surface Si vacancy on Si/Ti-terminated TiSi(001) (FeB structure), bulk-truncated surface, most stable termination by r2SCAN (remark: not checked against measurements; may include the magnetism of the slab's underside; uses lower magnetic states in which it wasn't relaxed; this ideal face wouldn't be stable in equilibrium) -> ν$_0$ across [010] from the Vineyard formula 260 THz, abs(ν‡), imaginary mode at the transition state, across [010] 3.3 THz